Computed values

[r²SCAN] monoclinic AlCa₃N₃ [P2₁/c, No. 14]: formation energy per atom = -1.21 eV/atom
[r²SCAN] hexagonal HgNiPr [P6̄2m, No. 189]: density = 10.42 g/cm^3, E_compound − E_competing phases = 63 meV atom⁻¹, Fermi-level density of states = 0.72 per eV per atom
[r²SCAN] hexagonal Ba₃MnN₃ [P6₃/m, No. 176]: density = 5.31 g/cm^3, E_compound − E_competing phases = -37 meV atom⁻¹, cohesion energy = 4.21 eV/atom, Fermi-level density of states = 0.33 per eV per atom
[HSE] La3AlO6 [Cmc21]: calculated direct band gap = 5.85 eV, calculated electronic band gap E_g with SOC included = 5.79 eV
[HSE] triclinic Ca₃Cr₂LaO₁₂Ti₂ [P1, No. 1]: density = 4.87 g/cm^3, E_compound − E_competing phases = 23 meV atom⁻¹
[r²SCAN] tetragonal Ni₂SbSc₅ [I4/mcm, No. 140] (remark: the magnetic order is undecided): maximum local moment m_max = 0.09 μB, magnetisation μ_0M = 0.03 T, magnitude of the spin polarisation P at the Fermi energy = 19 %
[r²SCAN] orthorhombic BHf₄N₂ [Imma, No. 74]: magnetic moment per atom = 0.00 Bohr magnetons per atom
[HSE06 fit to orders] triclinic O₁₀SrV₄ [P1̄, No. 2], transition: Curie: Curie-Weiss temperature from HSE06 energy mapping = 1 K